Calculated properties

Lu-substituted polar orthorhombic ZrO₂ with Lu on 6.25% of cation sites and 1.56% of the O sites vacant to compensate it, unstressed, one Zr₃₀Lu₂O₆₃ SQS, uniform polarization inversion, polar → tetragonal → reversed polar by DFT-LDA (remark: not checked against measurements) -> polarisation switching barrier 25.7 meV per formula unit, energy of the polarization-reversed state with respect to the starting state, for a fixed dopant arrangement 7.7 meV per formula unit, P_s = ΔP/2 along the c axis 51.2 μC/cm2
amorphous In-Ga-Zn oxide (In:Ga:Zn = 1:3:2), 12 O atoms (those within 4 Å of the defect) at an O vacancy (charge 0; the missing O was bonded to 2 In and 1 Ga; nearest metals Ga at 1.6 Å, In at 1.7 Å, In at 2.2 Å, Zn at 2.7 Å and Ga at 2.7 Å) by r2SCAN meta-GGA (remark: not checked against measurements; a learned potential made the glass) -> mean O 1s ΔBE (initial state, same atoms, defective minus defect-free) -0.12 eV
the gas-phase silylation MoO2Cl2 + Si2H6 → MoO2(SiH3)Cl + SiH3Cl by ωB97M-V//ωB97X-D3(BJ) (remark: not checked against measurements; a species has a lower, rearranged form) -> ΔH_r(T = 298 K) 13.2 kJ/mol, free enthalpy of reaction Δ_rG at 100 °C and 1 bar 8.1 kJ/mol, free enthalpy of reaction Δ_rG at 200 °C and 1 bar 7.1 kJ/mol, free enthalpy of reaction Δ_rG at 300 °C and 1 bar 6.2 kJ/mol, free enthalpy of reaction Δ_rG at 400 °C and 1 bar 5.5 kJ/mol
β-Si3N4(0001) with 6.0 NH2 and 6.0 NH per nm², band of the free N-H stretch of weakly hydrogen-bonded NH2 bonded to Hf and Si (one mode per cell) at the reacting site before the step N-HfCl3* + NH3 → N-HfCl2(NH2)* + HCl (earlier: HfCl4 binds at N-H and loses Cl as HCl), 1.5 nm² cell by DFT (PBEsol) (remark: not checked against measurements; rough, from few k-points) -> IR intensity per cell summed over both in-plane directions 34 km/mol
zinc-blende AlAs in F4̄3m, Sb atom occupying an Al lattice site, uncharged defects at 1E20/cm3, 300 K, relaxation-time approx. by HSE06 (partly with r²SCAN force constants) + T-matrix and Boltzmann transport (remark: the same calculation in r2SCAN missed its lab check; from a small supercell, whose images affect the defect strongly; the force constants are rough) -> ν at 50% cumulative κ_L 2.9 THz, phonon mean free path at 50% cumulative thermal conductivity 52 nm
clean Al(100) surface after uptake of 0.8 Cl atoms/nm², surface unit cell of 1.27 nm² by RPBE//r²SCAN+rVV10 (remark: r2SCAN+rVV10 missed its lab check on level shifts) -> φ 4.29 eV, shift in work function (ΔΦ) caused by the surface modification 0.05 eV
α-cristobalite SiO2(101) with 4.9 single silanols per nm², Si atom (in C4H11NSi; bonded to N and 2 C, and to O of the surface) of the adsorbed product of the step O-SiMe2(NMe2)* + H → O-SiMe2(NMeCH2)* + H2 (earlier: SiMe2(NMe2)2 binds at O-H and loses NMe2 as HNMe2), coverage 0.61 per nm² by r²SCAN ΔSCF on r²SCAN+rVV10 geometries (remark: its lab check passed, but had no case like this; the product may have lower forms) -> E_B(Si 2p3/2) (adsorbate-free surface E_vac = 0, calibrated to one experimental line) 107.03 eV, binding energy offset of the silicon 2p3/2 photoemission peak from the substrate's own peak -1.62 eV, Si 2p3/2 initial-state shift vs. the substrate line -1.32 eV, Si 2p3/2 core-level shift from the substrate line (final-state part only) -0.30 eV
hydrogen interstitial in melt-quenched amorphous InGaZnO₄ (3 K/ps), site average, E_F at the conduction-band edge, referenced to ½H₂ by r2SCAN meta-GGA (remark: a learned potential made the glass; not checked against measurements; some of its traps are shallow in r2SCAN, and may ionise in a larger cell) -> energy required to form the defect in charge state -1 1.05 eV
one Bi atom on free-standing monolayer GaSe with one Se vacancy in the upper face, where it lands from above, in a periodic sheet of 63 atoms by HSE06+rVV10 on r²SCAN+rVV10 geometries -> E_HOMO − E_vac (atom side) -5.98 eV, LUMO energy relative to the vacuum level on the atom's side -5.14 eV
reaction Mo((CH3)3CN)2(N(CH3)2)2* → Mo((CH3)3CN)2(CH3NCH2)(N(CH3)2)* + H* on Mo(110) precovered with 1.7 N(CH3)2 per nm², 1.75 nm² surface supercell by rev-vdW-DF2 -> breaking C-H bond distance at the TS 1.56 Å, magnitude of the imaginary frequency at the transition state in the rigid-slab approximation 983 cm-1, net Bader charge of the adsorbate at the transition state -1.93 e, ZPVE correction to the forward barrier height -0.15 eV
amorphous Al₂O₃ with 7.2 OH/nm², tetrakis(dimethylamido)titanium adsorbed, 1.11 nm² surface unit cell by r²SCAN+rVV10 (remark: not checked against measurements; one patch of a glass that a learned potential made; the slab has a lower form) -> adsorption energy of the intact molecule, negative when bound -1.61 eV
CuAl2 in I4/mcm, interstitial B, most stable site, B next to 5 Al and 2 Cu by r2SCAN meta-GGA -> B Bader charge -2.66 e, QTAIM atomic basin volume of B 18.6 Å^3
InN in P6₃mc, basal Shockley partial with an angle of 90° between its Burgers vector and line direction, b = 1/3⟨1-100⟩, ξ ∥ ⟨11-20⟩, gliding on (0001), best core geometry from the search, dipole configuration under periodic boundary conditions, core spacing 12 Å by r2SCAN meta-GGA (remark: not checked against measurements) -> lowest Voronoi volume change per atom with respect to the bulk, N core -32.1 %, max[(V_Voronoi − V_bulk)/V_bulk] over atoms at the N core 11.5 %
interstitial H in a stack of monoclinic HfO₂(010) sandwiched between TiN(001) electrodes, in m-HfO₂, 4.2 Å from the electrode surface plane at interface 1, areal density 9.4×10¹³ cm⁻² by HSE06 hybrid DFT (remark: one site in one model; includes another atom's leaving its site; includes a wider rearrangement of the stack; only one void was searched; not checked against measurements) -> defect formation energy for electrons exchanged with the electrode Fermi level, with respect to H₂ molecules -1.99 eV
gaseous Ge(NMe2)2(OiPr)2 by PBE0-D3(BJ) -> R(Ge-N), central atom-ligand 1.801 Å, R(Ge-O), central atom-ligand 1.772 Å, intrinsic atomic orbital charge on the central Ge 1.46 e, QTAIM charge on the central Ge 2.35 e
bare Co(0001), reaction [C4H9S]* + Ru(tmm)(CO)3 → [C4H9S]Ru(tmm)(CO)2* + CO (Ru(tmm)(CO)3 = tricarbonyl(trimethylenemethane)ruthenium) at a full inhibitor layer of butanethiol (bound by BuSH → C4H9S* + ½ H2; 6.1 per nm²), 1.47 nm² cell by optB88-vdW//r²SCAN+rVV10 (remark: not checked against measurements; from a constrained structure, not a true saddle) -> TS energy relative to separated reactants 7.36 eV, barrier height measured from the adsorbed state 7.75 eV
amorphous 4:2:3 indium-gallium-zinc oxide, O atom (bonded to 2 In and 2 Zn at 1.95 to 2.24 Å), pristine, quenched model 2 by r²SCAN with semicore states (remark: such values missed their lab check; a learned potential made the glass) -> nuclear quadrupole coupling constant C_Q of ¹⁷O 1.43 MHz
gaseous CF3Cl⁺, doublet, cation of: chlorotrifluoromethane by ωB97X-D3(BJ) -> stockholder (Hirshfeld) charge on C 0.44 e, Hirshfeld charge on each F atom 0.10 e, stockholder (Hirshfeld) charge on Cl 0.27 e, Hirshfeld spin density on C 0.00, Hirshfeld spin population on each F atom 0.00, Hirshfeld spin density on Cl 1.00
gaseous Si(OSiH3)⁺, singlet, cation of: (siloxo)silicon by ωB97X-D3(BJ) -> distance between the central Si atom and a coordinating O atom 1.539 Å
Ru(cyclo[C(CH(CH3)2)CHCHC(CH2)CHCH]) adsorbed on Ru(0001) by RPBE//rev-vdW-DF2 (remark: the same calculation in rev-vdW-DF2 missed its lab check) -> ΔE_f (vs. Ru(s), CH₄(g), H₂(g)) 11.45 eV
pristine NiAl(110), F atom (bonded to 2 Al of the surface; one of 2 alike) of reacted XeF2 (split into Xe (with no bond to the surface) and 2 × F (on Al)), at a coverage of 1.08/nm² by PBEsol ΔSCF on r²SCAN+rVV10 geometries (remark: its lab check passed, but had no case like this; other products may be lower) -> F 1s core-electron binding energy (CEBE) from E_F on a scale anchored to one measured line 684.96 eV
antipolar orthorhombic (Pbca) HfO2 with Sc on 3.12% of the cation sites and Nb on 3.12% of the cation sites, stress-free, one quasi-random Hf30ScNbO64 cell by r²SCAN+rVV10 (remark: not checked against measurements) -> shortest pseudocubic lattice parameter 4.986 Å, intermediate axis length of the pseudocubic unit cell 5.044 Å, length of the longest pseudocubic cell edge 5.214 Å
InP (space group F-43m) doped with Mg to 1.2×10²¹ cm⁻³ (6.25% substitution of In), periodic impurity array (q = 0), undoped r2SCAN+rVV10 latt. params., w/o SOC by LAK on r²SCAN geometries (remark: not checked against measurements) -> rms hole–defect scattering matrix element of the dopant multiplied by supercell volume Ω, for q = 0.76 Å⁻¹ at 0.25 eV from the valence band maximum 24 eV Å³
SiC in P6₃mc, (6,2) DSSF on (0001), 4H stacking, Zhdanov sequence taken in the direction of the Si face, stretched by 3% along the plane normal, with the work term for that stress held constant by HSE06 on r²SCAN geometries (remark: not checked against measurements) -> fault energy per unit area 28.6 mJ/m²
2H-WS₂, Sn atom occupying a W lattice site by r²SCAN+rVV10 (remark: this charge state isn't settled) -> Sn–S nearest-neighbour bond length for charge 0 2.50 Å, magnitude of the Sn displacement from its lattice site for defect charge 0 0.07 Å
amorphous 4:1:1 indium-gallium-zinc oxide, O atom (bonded to 3 In at 2.05 to 2.11 Å), pristine, quenched model 3 by r2SCAN meta-GGA (remark: such values missed their lab check; a learned potential made the glass) -> nuclear quadrupole coupling constant C_Q of ¹⁷O 4.67 MHz, quadrupolar asymmetry parameter η_Q 0.62
gas-phase dissociative ionization e⁻ + SiMe3(Me-amd) → SiMe2(Me-amd)⁺ + CH3 + 2 e⁻, Me-amd: N,N'-dimethylacetamidinato by B2GP-PLYP-D3(BJ)//ωB97X-D3(BJ) (remark: not checked against measurements) -> thermochemical onset at 0 K 7.48 eV
otherwise hydrogen-terminated Si(110) surface, band of the antisymmetric stretch of H bonded to two Si (one mode per cell) at the reacting site after the step SiH3* → SiH* + H2(g) (at two bonded surface atoms (Si-SiH3 and Si-H)), 1.3 nm² supercell by rev-vdW-DF2 (remark: not checked against measurements; the product may have lower forms) -> surface-normal component of the infrared intensity per cell 54 km/mol
5-fold site on the GaF₃(011̄2) surface, ligand transfer F* + Si(CH3)4 → CH3* + SiF(CH3)3, which hands CH3 to a top Ga atom (originally bonded to 5 F), surface unit cell of 2.01 nm² by r²SCAN+rVV10 -> zero-point energy correction to the activation barrier, relative to the adsorbed state -0.02 eV, ZPE correction to E_TS (referenced to separated reactants) 0.00 eV, ZPE correction to the adsorption energy before reaction 0.02 eV, ZPVE correction to ΔE_rxn (separated products relative to separated reactants) 0.00 eV
clean Ir(111), ordered monolayer of the carboxylic acid C19H38O2 (R-COOH → RCOO* + ½ H2, R = octadecyl), 5.24 × 10¹⁴ molecules/cm², 1 per cell by optB88-vdW on rev-vdW-DF2 geometries (remark: not checked against measurements; noisy by about 0.05 eV) -> WF of the uncoated surface 5.77 eV
gas-phase dissociative electron attachment e⁻ + TiCl(OMe)3 → Ti(OMe)3 + Cl⁻ by PBE0-D3(BJ)//ωB97X-D3(BJ) (remark: not checked against measurements) -> thermochemical onset at 0 K 0.73 eV
initially clean m-ZrO₂(1̄11) with an adsorbed HBr density of 1.5 × 10¹⁴ cm⁻², reaction HBr(g) → HBr(surface, split or whole), surface unit cell of 1.33 nm² by RPBE//r²SCAN+rVV10 (remark: not checked against measurements) -> mean ΔE_rxn from zero up to this coverage -1.22 eV, avg. reaction energy, initial coverage 0.8 nm⁻², final coverage as stated -1.21 eV